Calculated properties

With DFT-r2SCAN, we obtain for MnPt2Au [P4/mmm] a saturation magnetization of 0.84 T and a spin polarization at the Fermi level of 3 %.

With DFT-r2SCAN, we obtain for AgZnF3 [Cmcm] a per-atom electron population of the occupied Ag(4d) states of 10, a centre of gravity of the occupied Ag 4d states with respect to the top of the valence band of -0.64 eV, a per-atom electron population of the occupied Zn(3d) states of 10, a centre of gravity of the occupied Zn 3d states with respect to the top of the valence band of -3.95 eV, a per-atom electron population of the occupied F(2p) states of 5.8 and a centre of gravity of the occupied F 2p states with respect to the top of the valence band of -3.63 eV.

With DFT-r2SCAN, we obtain for CaMgGa [Pmmn] a per-atom electron population of the occupied Ga(4s) states of 1.7, a Ga 4s-band center vs. EF (occupied states) of -5.90 eV, a per-atom electron population of the occupied Ga(4p) states of 3.5 and a Ga 4p-band center vs. EF (occupied states) of -1.49 eV.

Calculations on Zr2Pd9Cu [P4/mmm] with DFT-r2SCAN yield a bare intraband plasma frequency ħω_p of 3.72 eV, a lowest bare plasma energy over all polarisations of 1.98 eV, a lowest plasmon frequency of 9.01 eV, a solar absorptance αs (opaque) of 43 %, a T_lum (film thickness 10 nm) of 10 % and a width of the energy range where the principal components of Re ε differ in sign of 0.00 eV.

Calculations on Ba4NpPu3O12 [R-3] with r2SCAN+U yield a per-atom electron population of the occupied Pu(6d) states of 1.5, a centre of gravity of the occupied Pu 6d states with respect to the top of the valence band of -3.80 eV, a per-atom electron population of the occupied Pu(5f) states of 4.8, a centre of gravity of the occupied Pu 5f states with respect to the top of the valence band of -1.56 eV, a per-atom electron population of the occupied O(2p) states of 4.9 and a centre of gravity of the occupied O 2p states with respect to the top of the valence band of -3.04 eV.

Calculations on LaIr2AlB [Cmcm] with DFT-r2SCAN yield a shortest Ir–B bond length of 1.93 Å, a shortest Ir–Al bond length of 2.58 Å and a shortest La–B bond length of 2.85 Å.

With DFT-HSE06, we obtain for NaLa2AgSe4 [P2/m] a calculated E_gap of 2.45 eV.

With DFT-r2SCAN, we obtain for Na5AuO3 [C2/m] an average volume per atom of 15.1 Å3/atom.

Calculations on Ca7Tl3N2 [Cmmm] with DFT-r2SCAN yield a per-atom electron population of the occupied Tl(6s) states of 1.6, a Tl 6s-band center vs. EF (occupied states) of -6.37 eV, a per-atom electron population of the occupied Tl(6p) states of 3.0, a Tl 6p-band center vs. EF (occupied states) of -1.01 eV, a per-atom electron population of the occupied N(2p) states of 4.9 and a N 2p-band center vs. EF (occupied states) of -1.94 eV.

With r2SCAN+U, we obtain for U3O8 [Cmmm] an electron effective mass of 37.00 mₑ.

Calculations on YAuSb2 [P4/nmm] with DFT-r2SCAN yield an average volume per atom of 24.2 Å3/atom.

Calculations on Hf2Ni3IrSi4 [P-4m2] with DFT-r2SCAN yield a per-atom electron population of the occupied Hf(5d) states of 3.2, a Hf 5d-band center vs. EF (occupied states) of -3.08 eV, a per-atom electron population of the occupied Ni(3d) states of 8.9, a Ni 3d-band center vs. EF (occupied states) of -2.98 eV, a per-atom electron population of the occupied Ir(5d) states of 8.1 and an Ir 5d-band center vs. EF (occupied states) of -4.17 eV.

Calculations on C10H8CdN2O2S2 [P2_1/c] with r2SCAN+rVV10 yield a b-axis hole effective mass of 1.8 mₑ and a valence-band hole effective mass at an angle of 2° to c of 13 mₑ.

Calculations on Sc7Rh3 [P63mc] with DFT-r2SCAN yield a shortest Sc–Rh bond length of 2.64 Å.

With r2SCAN+rVV10, we obtain for DyTmAg2Te4 [Cmm2] an effective mass of holes in the c direction of 0.35 mₑ, a b-axis hole effective mass of 0.47 mₑ and a mh* along a of 0.49 mₑ.

With DFT-r2SCAN, we obtain for Fe2Sb3Te [Pm] a mean Bader basin volume V_Bader of Fe of 13.0 Å³, a mean Bader basin volume V_Bader of Sb of 24.7 Å³ and a mean Bader basin volume V_Bader of Te of 26.3 Å³.

With DFT-r2SCAN, we obtain for TaNi6Ga [P4/mmm] a shortest Ni–Ga bond length of 2.51 Å, a nearest-neighbour Ni–Ni distance of 2.51 Å and a shortest Ta–Ni bond length of 2.54 Å.

Calculations on CaMgAg4Al2 [R-3m] with DFT-r2SCAN yield a wavelength of the dip in reflectivity of 440 nm and a reflectance at the dip minimum of 52 %.

With r2SCAN+U shifted to the HSE06 gap, we obtain for Ba4YU3O12 [C2/m] a RI at 589 nm (vibration direction 5° from a) of 2.14, a principal refractive index at 589 nm (axis nearly normal to the ab plane) of 2.33 and a nb(589 nm) of 2.54.

Calculations on Hf2Nb4In3C3 [C2/c] with DFT-r2SCAN yield a per-atom electron population of the occupied Hf(5d) states of 3.0, a Hf 5d-band center vs. EF (occupied states) of -3.13 eV, a per-atom electron population of the occupied Nb(4d) states of 4.1, a Nb 4d-band center vs. EF (occupied states) of -3.08 eV, a per-atom electron population of the occupied In(5s) states of 1.1 and an In 5s-band center vs. EF (occupied states) of -5.93 eV.

With r2SCAN+rVV10, we obtain for RbNa2TlI4 [P2/m] a centre of gravity of the occupied I 5p states with respect to the top of the valence band of -1.27 eV.

With DFT-r2SCAN, we obtain for AgAl [P-6m2] a DOS at the Fermi level of 0.22 per eV per atom.

Calculations on Ba2PdAg3 [Fmmm] with DFT-r2SCAN yield a bare intraband plasma frequency ħω_p of 3.78 eV, a lowest bare plasma energy over all polarisations of 2.98 eV, a lowest plasmon frequency of 7.53 eV, a plasmonic quality factor −ε1/ε2 at 633 nm of 0.17, a solar absorptance αs (opaque) of 50 % and a T_lum (film thickness 10 nm) of 41 %.

With DFT-r2SCAN, we obtain for LiYbGaF6 [P-31c] a resistivity–mean free path product along the worst axis of 184 ×10⁻¹⁶ Ω m².